At the DD-r2SCAN level, the Hᵢ–C(N) pair in β-silicon nitride (N site with Si coordination number 3 and average bond distance 1.74 Å, supercell moment 1 μB for charge -1, 0 μB for charge -2, metastable atomic arrangement for charge -2) (remark: one charge is never the lowest (negative U); the pair isn't bound at some charges; such values missed their lab check) shows a vertical photoionization energy (electron release from charge -2) of 2.89 eV and a vertical emission energy if radiative (hole capture at charge -2) of 4.06 eV.
According to DFT (r2SCAN), Ti on Hf's site next to Y on Hf's site in monoclinic HfO2 (space group P21/c) (in its lowest form at each charge) (remark: the pair may not be bound; the supercell may bias an open shell's anisotropy; not checked against measurements) has a lowest principal value of the elastic dipole (positive if it expands the crystal) (charge -2, Fermi level at the valence band top) of 4.6 eV, a middle principal value of the elastic dipole (positive if it expands the crystal) (charge -2, Fermi level at the valence band top) of 6.0 eV and a highest principal value of the elastic dipole (positive if it expands the crystal) (charge -2, Fermi level at the valence band top) of 14.9 eV.
At the r2SCAN+rVV10 level, Co_4 supported on adsorbate-free hexagonal-phase La₂O₃(0001) (most favorable adsorption geometry found, cluster unreacted with the surface) (remark: this method missed its lab check) shows a binding energy per atom against isolated adatoms (positive if bound) of 1.21 eV, an energy to detach one atom as an isolated adatom of 1.50 eV, a binding energy per atom against free atoms (positive if bound) of 2.97 eV and an energy to split into adsorbed clusters of 2 and 2 atoms of 2.13 eV.
According to harmonic transition-state theory on RPBE//rev-vdW-DF2, MoO₂F₂* → MoO₂F* + F* on Mo(110) already carrying 10.7 × 10¹⁴ Si adatoms/cm² (1.12 nm² of surface per periodic cell) (remark: the surface itself rearranges; an adsorbed state may be short-lived; no saddle, as the path falls straight to the products; may be too fast, as any rise to the separated fragments isn't counted) has a log10 of the forward rate constant in s⁻¹ (200 °C) of 13.0, a log10 of the forward rate constant in s⁻¹ (300 °C) of 13.1 and a log10 of the forward rate constant in s⁻¹ (400 °C) of 13.1.
At the hybrid DFT (HSE06) level, Cr on Zn's site in zinc-blende ZnS (space group F-43m) (in its lowest form at each charge) (remark: not checked against measurements) shows a relaxation volume (charge 0) of 3.9 Å³, a slope of the formation energy with tensile biaxial strain in the (001) plane (charge 0, minimum over orientations) of -59 meV/%, a slope of the formation energy with tensile biaxial strain in the (001) plane (charge 0, maximum over orientations) of 7 meV/%, a slope of the formation energy with tensile strain under uniaxial stress along [110] (charge 0, minimum over orientations) of -30 meV/% and a slope of the formation energy with tensile strain under uniaxial stress along [110] (charge 0, maximum over orientations) of 3 meV/%.
According to LAK + Landauer transport, substitutional Sn (on Ti) at the (113) twin interface in Strukturbericht C54 TiSi₂ (2.79 solutes/nm², a < b < c setting) (remark: the same calculation in r2SCAN missed its lab check on pure metals' clean boundaries; may not be converged) has a specific resistance added to the clean boundary's of 0.88 fΩ m², a specific resistance of 2.54 fΩ m², a mean electron reflection probability of 60.5 % and a Landauer conductance per area of 0.2384 ×10¹⁵ S/m².
At the DFT (r2SCAN) level, an O atom (neighbours In at 2.08 Å (which has 4 O), In at 2.10 Å (5 O), In at 2.17 Å (6 O); 2.49 Å from the defect) at interstitial H (charge -1; as H on metal; nearest metals In at 1.8 Å, In at 1.9 Å, In at 2.1 Å, Zn at 3.1 Å and In at 3.4 Å) in a-InZnO (In:Zn = 5:1) (remark: not checked against measurements; a learned potential made the glass; the structure isn't a minimum in HSE06; usually not the lowest form at this charge; without the cell's charged background, about 0.2 eV higher per unit of positive charge; with the core hole its sign may differ) shows an initial-state O 1s binding-energy shift (relative to its element's mean in the defect-free film) of -0.67 eV and an initial-state O 1s binding-energy shift (relative to the same atom without the defect) of -0.96 eV.
According to DFT (r2SCAN), S on Ge's site in diamond-cubic Ge (space group Fd-3m) (at the measured lattice, charge 0, C3v symmetry) (remark: the structure may be metastable in r2SCAN; may depend on the cell's size and k-points) has a mean distance from S to 3 Ge neighbours (for the defect's S) of 2.391 Å and a net spin moment of 0 μB.
According to r2SCAN+rVV10, one Ar atom in P-doped amorphous SiO2 (PSG) with eight Si atoms for every P atom (simulation cell Si₃₂P₄O₇₄) (at one cell's bottleneck, in a ring of 9 Si, 1 P and 10 O atoms, centred 1.56 Å from the nearest atom of the undisturbed glass, closest contact Ar to O 2.63 Å) (remark: the glass is a bond-switching model) has a length of the hop over the barrier of 3.8 Å, a largest net move of an atom of the glass in the hop over the barrier of 1.6 Å, a barrier of that single hop from its shallower side (at coarser settings) of 0.70 eV and a barrier of that single hop from its deeper side (at coarser settings) of 1.23 eV.
At the hybrid DFT (HSE06) level, P on F's site in rhombohedral YOF (space group R-3m) (with the pure elements as reservoirs) (remark: not checked against measurements) shows a most stable charge with Fermi level in mid gap of 4 e and a formation energy with Fermi level at valence band top (charge +4) of -4.44 eV.
According to r2SCAN with a full core hole, an O atom (of a hydroxyl; neighbours In at 2.09 Å (which has 5 O), In at 2.16 Å (6 O); H at 0.986 Å; 0.99 Å from the defect) at interstitial H (charge +1; as a hydroxyl; nearest metals Ga at 2.4 Å, In at 2.5 Å, In at 2.5 Å, Zn at 2.7 Å and Ga at 2.9 Å) in amorphous In-Ga-Zn-O (In:Ga:Zn = 1:3:2) (spectral broadening 1 eV, measured ZnO peak used as the energy calibration standard) (remark: such values missed their lab check; a learned potential made the glass) has an onset of the O K-edge absorption (where the cross-section reaches 0.25 Mb) of 532.75 eV, a centroid of the O K-edge absorption (over 528 to 548 eV) of 539.34 eV, a peak energy of the O K-edge absorption (1st of 4 peaks) of 533.9 eV, a peak energy of the O K-edge absorption (2nd of 4 peaks) of 537.8 eV, a peak energy of the O K-edge absorption (3rd of 4 peaks) of 539.7 eV and a peak energy of the O K-edge absorption (4th of 4 peaks) of 545.4 eV.
According to DFT (r2SCAN), the Mg(Si)–Ge(Si) pair in 4H-silicon carbide (at the h site of Si and the k site of Si, spin moment 1 μB in charge state -1 and 0 μB in charge state -2) (remark: the pair isn't bound at some charges; such values missed their lab check) has a relaxation energy (charge -1, from the geometry of charge -2) of 0.22 eV, a Huang Rhys factor (charge -1, from the geometry of charge -2) of 3.2, an effective phonon energy (charge -1, along the -1/-2 configuration coordinate) of 52 meV, a relaxation energy (charge -2, from the geometry of charge -1) of 0.32 eV, a Huang Rhys factor (charge -2, from the geometry of charge -1) of 4.4 and an effective phonon energy (charge -2, along the -1/-2 configuration coordinate) of 63 meV.
According to HSE06 on r2SCAN geometries, an Co atom dissolved interstitially in amorphous GeO₂ (q = 0, cell-to-cell mean) (remark: not checked against measurements; a learned potential made the glass; charge or spin leaves the guest in some cells; an electronic state is unsure) has a barrier to migrate 10 Å from its lowest site of 3.26 eV.
At the DFT (r2SCAN) level, Co diffusion via vacancies in RhSi (rhodium silicide) (space group Pnma) (at a Rh lattice site with a paired Rh vacancy, cell axes ordered b < a < c) (remark: this method missed its lab check; an upper bound) shows an activation energy of diffusion at a fixed vacancy concentration of 2.58 eV.
According to DD-PBE0 on HSE06 geometries, the Te(Si)–Au(Si) pair in diamond cubic silicon (space group Fd3̄m) (charge +1, spin 1, about C3v symmetry, nucleus: Si with 4 Si at 2.35 to 2.36 Å, 5.92 Å from the atom with the most spin, mean of 6 alike) (remark: the ground state is unsure; the isotropic part lacks core polarization) has an isotropic ²⁹Si hyperfine coupling a of -9.73 MHz and an axial ²⁹Si hyperfine coupling b (A∥ = a + 2b) of -2.29 MHz.
At the collision-limit rate theory on PW6B95-D3(BJ)//ωB97X-D3(BJ) level, the gas-phase protolysis InCl3 + (CH3)2NNH2 → In(CH3N(CH3)NH)Cl2 + HCl (remark: the same calculation in ωB97M-V missed its lab check on rates; no saddle was found, and the real rate may be far lower; the pair may be trapped as a complex) shows a log10 of an upper bound on the rate constant in cm³ molecule⁻¹ s⁻¹ (100 °C, high-pressure limit) of -21.4, a log10 of an upper bound on the rate constant in cm³ molecule⁻¹ s⁻¹ (200 °C, high-pressure limit) of -19.0, a log10 of an upper bound on the rate constant in cm³ molecule⁻¹ s⁻¹ (300 °C, high-pressure limit) of -17.5 and a log10 of an upper bound on the rate constant in cm³ molecule⁻¹ s⁻¹ (400 °C, high-pressure limit) of -16.4.